Simulation summary

Crystal; System; Method; Remark; Parent-crystal energy at the film's strain, referenced to the bulk monoclinic P21/c phase at zero strain [meV per cation]
a free-standing (111) film of 5 cation layers cut from cubic (Fm-3m) HfO2; at -1.5% biaxial strain, bare, held to its symmetry; r2SCAN+rVV10; not checked against measurements; 218.8